DFT results

gas-phase reaction PdBr → Pd + Br
functional: CCSD(T)//PBE0-D3(BJ)
remark: not checked against measurements
bond dissociation enthalpy (BDE) at 298 K: 234.4 kJ mol⁻¹

gas-phase reaction FeCpMe(CO)2 → FeCpMe(CO) + CO
functional: ωB97M(2)//PBE0-D3(BJ)
remark: this method missed its lab check; far from the other functionals
bond dissociation enthalpy (BDE) at 298 K: 282.5 kJ mol⁻¹

gas-phase reaction Rh(acac)(C4H6) → Rh(C4H6) + acac, C4H6: butadiene, acac: acetylacetonato
functional: ωB97M-V//PBE0-D3(BJ)
remark: not checked against measurements; unsure, as CCSD(T) disagrees
bond dissociation enthalpy (BDE) at 298 K: 414.2 kJ mol⁻¹
G(products) − G(reactants) at 298 K and 1 bar: 348 kJ mol⁻¹
G(products) − G(reactants) at 500 K and 1 bar: 301 kJ mol⁻¹
G(products) − G(reactants) at 700 K and 1 bar: 255 kJ mol⁻¹

gas-phase reaction Li(triaz) → Li + triaz, triaz: 1,3-diisopropyltriazenido
functional: r²SCAN-D4//PBE0-D3(BJ)
remark: not checked against measurements
bond dissociation enthalpy (BDE) at 298 K: 335.3 kJ mol⁻¹

gas-phase reaction WCl5(SMe) → WCl5 + SMe
functional: ωB97M(2)//PBE0-D3(BJ)
remark: not checked against measurements; spin-orbit coupling is treated only roughly
bond dissociation enthalpy (BDE) at 298 K: 146.8 kJ mol⁻¹

gas-phase reaction HfCl2(OiPr)2 → HfCl2(OiPr) + OiPr
functional: ωB97M-V//PBE0-D3(BJ)
remark: not checked against measurements
bond dissociation enthalpy (BDE) at 298 K: 511.7 kJ mol⁻¹
G(products) − G(reactants) at 298 K and 1 bar: 456 kJ mol⁻¹
G(products) − G(reactants) at 500 K and 1 bar: 416 kJ mol⁻¹
G(products) − G(reactants) at 700 K and 1 bar: 376 kJ mol⁻¹

gas-phase reaction SnMe2(NMe2)2 → SnMe(NMe2)2 + Me
functional: ωB97M-V//PBE0-D3(BJ)
bond dissociation enthalpy (BDE) at 298 K: 276.1 kJ mol⁻¹
G(products) − G(reactants) at 298 K and 1 bar: 229 kJ mol⁻¹
G(products) − G(reactants) at 500 K and 1 bar: 195 kJ mol⁻¹
G(products) − G(reactants) at 700 K and 1 bar: 161 kJ mol⁻¹

gas-phase reaction CuCl(PMe3) → CuCl + PMe3
functional: ωB97M-V//PBE0-D3(BJ)
remark: this method missed its lab check; unsure, as CCSD(T) disagrees
bond dissociation enthalpy (BDE) at 298 K: 208.4 kJ mol⁻¹
G(products) − G(reactants) at 298 K and 1 bar: 164 kJ mol⁻¹
G(products) − G(reactants) at 500 K and 1 bar: 132 kJ mol⁻¹
G(products) − G(reactants) at 700 K and 1 bar: 101 kJ mol⁻¹

gas-phase reaction SbCl2(NH2) → SbCl2 + NH2
functional: CCSD(T)//PBE0-D3(BJ)
remark: not checked against measurements
bond dissociation enthalpy (BDE) at 298 K: 280.5 kJ mol⁻¹

the gas-phase reaction ZrCpF3 → ZrCpF2 + F
functional: PBE0-D3(BJ)
remark: not checked against measurements
bond dissociation enthalpy (BDE) at 298 K: 610.4 kJ mol⁻¹
ΔrS(298 K, 1 bar): 161 J/(mol K)

the gas-phase reaction AlBr3(OH2) → AlBr3 + H2O
functional: CCSD(T)//PBE0-D3(BJ)
bond dissociation enthalpy (BDE) at 298 K: 104.4 kJ mol⁻¹

the gas-phase reaction Si(nBu)(OMe)3 → Si(OMe)3 + nBu
functional: r²SCAN-D4//PBE0-D3(BJ)
bond dissociation enthalpy (BDE) at 298 K: 355.4 kJ mol⁻¹

gas-phase reaction BBr3(CO) → BBr3 + CO
functional: ωB97M-V//PBE0-D3(BJ)
remark: this method missed its lab check
bond dissociation enthalpy (BDE) at 298 K: 1.1 kJ mol⁻¹
G(products) − G(reactants) at 298 K and 1 bar: -42 kJ mol⁻¹
G(products) − G(reactants) at 500 K and 1 bar: -73 kJ mol⁻¹
G(products) − G(reactants) at 700 K and 1 bar: -103 kJ mol⁻¹

gas-phase reaction Se(OSiMe3)2 → Se(OSiMe3) + OSiMe3
functional: PBE0-D3(BJ)
remark: not checked against measurements
bond dissociation enthalpy (BDE) at 298 K: 286.8 kJ mol⁻¹
ΔrS(298 K, 1 bar): 197 J/(mol K)

gas-phase reaction YCp3(OH2) → YCp3 + H2O
functional: PBE0-D3(BJ)
remark: not checked against measurements
bond dissociation enthalpy (BDE) at 298 K: 47.1 kJ mol⁻¹
ΔrS(298 K, 1 bar): 118 J/(mol K)

the gas-phase reaction IrBr4 → IrBr3 + Br
functional: PBE0-D3(BJ)
remark: not checked against measurements; a ground state's spin is unsure
bond dissociation enthalpy (BDE) at 298 K: 186.8 kJ mol⁻¹
ΔrS(298 K, 1 bar): 130 J/(mol K)